First-principles data

SnBiSbTe₄ (R3m, No. 160) / DFT (LDA) (remark: without LO-TO splitting) / highest zone-center phonon: 160 cm-1